## AlB2-type TiB2 (space group P6/mmm), +3.6% uniaxial strain along [11-20], other dimensions held
hybrid DFT (HSE06) results
theoretical band-gap energy: 0.00 eV
experiment: unstrained TiB2 (P6/mmm): band gap = 0 eV (a metal, no gap)